Computed values

Formula & Symmetry & Case & Theory & Remark & Result \\
\hline
amorphous oxide with a metal composition of In:Ga:Zn = 2:1:1 & - & O atom (bonded to 1 In, 2 Ga and 1 Zn at 1.88 to 2.48 Å), melt-quench model no. 6, without defects & r²SCAN with semicore states & such values missed their lab check; a learned potential made the glass & quadrupole coupling C_Q of ¹⁷O 2.75 MHz \\
parallel heterobilayer of PtS$_2$ on HfS$_2$ with AbC BcA stacking & - & bottom-up stacking notation, uppercase anions, strained into a commensurate 1×1 cell & optB86b-vdW & not checked against measurements & electrostatic potential step (vacuum above minus below) -32.6 mV; interlayer shear mode of rigid layers 12.5 cm-1; interlayer breathing mode of rigid layers 30.2 cm-1 \\
Ba-doped, O-deficient tetragonal HfO$_2$ (P42/nmc) with Ba on 3.12% of cation sites and compensating vacancies on 1.56% of O sites & - & on a (111) polar-phase template at -2% epitaxial strain, in its own energetically favored orientation, one Hf$_{31}$BaO$_{63}$ quasirandom configuration & r2SCAN meta-GGA & not checked against measurements; the tetragonal cell is distorted, and is tetragonal only on average & shortest edge of the pseudocubic cell 5.091 Å; middle edge of the pseudocubic cell 5.106 Å; longest edge of the pseudocubic cell 5.145 Å \\
interstitial oxygen in amorphous InGaZnO$_4$ quenched at 3 K/ps & - & site with a peroxo bridge for q = 0, linking two Ga (1.93, 1.94 Å) on one O to In (2.25 Å) and Zn (2.38 Å) on the other & r2SCAN meta-GGA & a learned potential made the glass; not checked against measurements, and a related check on crystals missed; a single hole may be bound too weakly; one site in one model & effective correlation energy U -0.08 eV \\
an O vacancy with added N near the interface of amorphous HfO2 on amorphous InGaZn4O7 & - & 2.7 Å into the amorphous InGaZn4O7 from interface 1 & HSE06 hybrid DFT & one site in one model; shallow levels aren't counted; includes a wider rearrangement of the stack & stable charge with the Fermi level at the VBM of amorphous InGaZn4O7 3 e; stable charge with the Fermi level at the CBM of amorphous InGaZn4O7 -1 e \\
otherwise H-terminated 4H-SiC(000$\bar{1}$) with bilayer steps & - & reaction SiHCl3(g) → SiHCl2* + Cl* (dissociative adsorption) at two neighbouring atoms of a step's edge (bare Si and bare Si), slab model with a 2.62 nm² lateral cell & HSE06-D3(BJ)//r²SCAN+rVV10 & not checked against measurements; a structure isn't fully relaxed; its electronic state is in doubt & adsorption energy before reaction (negative if bound) -0.56 eV; reaction energy (from the separated reactants to the product) -3.59 eV \\
TiC & Fm-3m & randomly placed Si atoms on Ti sites, 2.9 per 100 lattice sites, or 6% of the Ti sites & DFT (PBEsol) & - & typical distance from Si to the nearest Si 4.55 Å; typical distance from Si to the nearest Ti 3.02 Å; typical distance from Si to the nearest C 2.08 Å; typical distance from Ti to the nearest Ti 3.02 Å; typical distance from Ti to the nearest C 2.14 Å; typical distance from C to the nearest C 3.02 Å \\
dissociation of adsorbed SiClN(CH$_3$)$_2$ into adsorbed SiN(CH$_3$)$_2$ and Cl on the Co/Si-terminated CoSi(100) surface & - & - & RPBE//rev-vdW-DF2 & the saddle has no imaginary mode on a rigid slab; an earlier saddle may be higher; the top lies below the separated reactants or products & activation barrier from the adsorbed reactant 0.33 eV \\
the reaction cyclo[CH2CH2CH2CH2CH2CH2CH2CH2]* → cyclo[CH2CH2CH2CH2CH2CH2CH2CH]* + H* on Ru(0001) & - & - & rev-vdW-DF2 & this method missed its lab check & activation barrier from the adsorbed reactant 0.73 eV; energy of the transition state relative to the gas-phase reactant -0.13 eV \\
wurtzite GaN with Li on 12.5% of the cation sites and Si on 25% of the cation sites & - & stress-free, one quasi-random Ga30Si12Li6N48 cell & r²SCAN+rVV10 & - & density 5.106 g/cm³; effective polar phonon frequency (perpendicular to c) 573 cm-1; effective polar phonon frequency (along c) 550 cm-1 \\
α-quartz SiO$_2$ & - & interstitial F paired with interstitial H, charge 0, C1 symmetry, local vibrational mode: the highest of 3, mainly a stretch of O-H & r2SCAN meta-GGA & - & anharmonic fundamental wavenumber (along this mode alone) 3488 cm-1; anharmonic first-overtone wavenumber 6783 cm-1; anharmonic fundamental wavenumber (with D in place of H) 2577 cm-1; anharmonic H/D wavenumber ratio 1.353; anharmonic change of the wavenumber (from the harmonic one) -5.0 % \\
hydroxylated monoclinic HfO$_2$(001), with 7.6 bridging OH per nm², after replacing 5.7 OH per nm² by Cl & - & removal of one surface atom as HfCl4(g), periodic surface cell, 1.05 nm² in area & RPBE//r²SCAN+rVV10 & not checked against measurements; an upper bound & removal energy (at the easiest site found, with any ligands taken from the surface) 0.76 eV \\
pristine Cu(100) & - & ordered monolayer of the thiol C12H10S (R-SH → RS* + ½ H2, R = biphenyl-4-yl), molecules packed at 4.51 per nm², 2 to a cell & rev-vdW-DF2 & this kind of calculation missed its lab check; without the metal adatoms that real thiolates bind; such tilts were far too large & mean tilt of the tails from the surface normal 22 degrees \\
otherwise H-passivated Si(001)-2×1 surface with non-rebonded SB steps & - & reaction GaCl3(g) → GaCl2* + Cl* (dissociative adsorption) at two neighbouring atoms of a step's edge (bare Si and bare Si), slab model with a 4.73 nm² lateral cell & HSE06-D3(BJ)//r²SCAN+rVV10 & not checked against measurements & reaction energy (from the separated reactants to the product) -3.10 eV \\
molybdenite (MoS$_2$) & #194 & interstitial Fe & r²SCAN+rVV10 & a lower state may be missing & unpaired electrons (charge +2) 4; unpaired electrons (charge +1) 3; unpaired electrons (charge 0) 2; unpaired electrons (charge -1) 1; unpaired electrons (charge -2) 0.0; local moment on the Fe atom (charge +2, in its PAW sphere) 3.36 μB \\
a-Si$_3$N$_4$ with 4.3 NH$_2$/nm² and 4.3 NH/nm² & - & bis(ethylcyclopentadienyl)ruthenium adsorbed on a full inhibitor layer of dichlorodimethylsilane (bound by SiMe2Cl2 + H* → SiC2H6Cl* + HCl; 2.6 per nm²), 1.16 nm² of surface per supercell & transition-state theory on optB88-vdW//r²SCAN+rVV10 & not checked against measurements; one patch of a glass that a learned potential made; the slab has a lower form; with estimated vibrations & Arrhenius activation energy of molecular desorption (250 °C) 0.98 eV; log10 of the rate constant of molecular desorption in s⁻¹ (150 °C) 6.5; log10 of the rate constant of molecular desorption in s⁻¹ (250 °C) 8.8; log10 of the rate constant of molecular desorption in s⁻¹ (350 °C) 10.3 \\
bare W(110) & - & Cl atom (in Cl3W; bonded to W, and to W of the surface) of reacted WCl5 (split into Cl3W (on W) and 2 × Cl (on W)), coverage 0.88 per nm² & RPBE ΔSCF on r²SCAN+rVV10 geometries & its lab check passed, but had no case like this; other products may be lower & core-level Cl 2p3/2 binding energy (from the Fermi level, calibrated to one measured line) 199.11 eV \\
gas-phase reaction [InH3]2 → 2 InH3 & - & - & ωB97M(2)//PBE0-D3(BJ) & not checked against measurements & dissociation enthalpy at 298 K 97.9 kJ/mol \\
the reaction SiH3Cl* → SiH2Cl* + H* on Ni/Si-terminated NiSi(111) precovered with 2.6 Si per nm² & - & 1.16 nm² cell & RPBE//rev-vdW-DF2 & - & reverse activation barrier from the separately adsorbed products 1.21 eV; energy of the transition state relative to the gas-phase reactant 0.66 eV \\
Hf$_{0.5}$Zr$_{0.5}$O$_2$ (monoclinic, P21/c) & - & on a (111) polar-phase template at +1% epitaxial strain, in its own energetically favored orientation, one Hf$_{16}$Zr$_{16}$O$_{64}$ quasirandom configuration & r2SCAN meta-GGA & not checked against measurements & energy relative to the polar Pca21 film 20.4 meV per formula unit \\
Ca/Zr co-substituted wurtzite Al$_{0.75}$Sc$_{0.25}$N with cation-site fractions of 2.08% Ca and 2.08% Zr & - & σ = 0, single SQS configuration, Al$_{34}$Sc$_{12}$ZrCaN$_{48}$ & HSE06 hybrid DFT & the same calculation in r2SCAN+rVV10 missed its lab check & electromechanical coupling kt² 16.1 % \\
alpha-Al$_2$O$_3$ & #167 & interstitial Ru, M$_{tot}$ = 2 μ_B at q = 0, M$_{tot}$ = 1 μ_B at q = -1 & HSE06 hybrid DFT & the spin is unsure; a lower electronic state was found; one charge is never the lowest (negative U); one vibration describes it poorly; from an extrapolated curve; such barriers missed their lab check, and real ones can be far lower & classical capture barrier from the configuration-coordinate curves (electron capture at charge 0) 0.66 eV; Marcus capture barrier (electron capture at charge 0) 0.18 eV; Marcus capture barrier (hole capture at charge -1) 1.25 eV \\
Ruddlesden-Popper Sr4Ti3O10 & - & (001) film at +3% biaxial strain, space group Aea2, the ideal Ruddlesden-Popper cell's axes a ≤ b & PBEsol on r²SCAN+rVV10 geometries & not checked against measurements; the Ruddlesden-Popper cell can't hold tilts that may lower it & mean Born effective charge of O along a -2.78 e; mean Born effective charge of O along b -2.78 e; mean Born effective charge of O along c -2.89 e \\
2H-WS$_2$ & #194 & Ga incorporated on the W sublattice & r²SCAN+rVV10 & - & Bader charge of the Ga atom (defect charge 0) 1.30 e; Bader charge of the Ga atom (defect charge -2) 1.33 e \\